Calculated properties

## gas-phase dissociative ionization e⁻ + InMe2(SiCl3) → InMe(SiCl3) + CH3⁺ + 2 e⁻
B2GP-PLYP-D3(BJ)//ωB97X-D3(BJ) results
remark: not checked against measurements
minimum energy thermochemically required for the reaction at 0 K: 12.37 eV

## gas-phase dissociative electron attachment e⁻ + InMe2(vinyl) → InMe2 + C2H3⁻
PBE0-D3(BJ)//ωB97X-D3(BJ) results
remark: not checked against measurements
minimum energy thermochemically required for the reaction at 0 K: 2.42 eV

## the gas-phase reaction HfF3 → HfF2 + F
ωB97M(2)//PBE0-D3(BJ) results
remark: not checked against measurements
bond dissociation enthalpy (BDE) at 298 K: 643.0 kJ/mol

## decomposition CH3CHO* → CH3CO* + H* over Ni-terminated δ-Ni2Si(100), indexed with b < a < c
r2SCAN+rVV10//rev-vdW-DF2 results
remark: not checked against measurements
reaction energy with each species adsorbed separately: -0.34 eV